DFT results

formula; case; theory; remark; E_vac − E_CBM [eV]
ScSbSe2Te; sheet; HSE06+D3(BJ); doubtful; 3.88
ordered W0.5Mo0.5Se2; two-dimensional crystal, under an in-plane biaxial strain of -0.8%; optB86b-vdW; -; 3.86
PbPS3; two-dimensional crystal, under an in-plane biaxial strain of +1%; PBE; -; 4.16
SnSe2; two-dimensional crystal, under an in-plane biaxial strain of +2%; PBE; -; 5.36
TiHf2S3Se3; two-dimensional crystal, under an in-plane biaxial strain of +2%; PBE; -; 5.29
SnMgS2; two-dimensional crystal, uniaxial strain of +4% parallel to the shortest primitive vector; PBE+rVV10L; doubtful; 4.67
WMoS4; sheet, +1% biaxial strain in its plane; PBE0@PBE; -; 3.65
GaS; two-dimensional crystal, with the lattice vectors of GaSe; PBEsol; -; 4.51